Calculated properties

MnClI, 2D sheet
functional: PBEsol
remark: not the ground state
calculated bandgap energy: 0.9 eV

CdSn$_{3}$O$_{4}$ [P4mm]
functional: PBE+D2
calculated bandgap energy: 0.0 eV

ordered Cd$_{0.5}$Zn$_{0.5}$Te [Pmm2]
functional: PBE
calculated bandgap energy: 0.7 eV

TiNbVSi$_{6}$ [P2]
functional: rev-vdW-DF2
calculated bandgap energy: 0.0 eV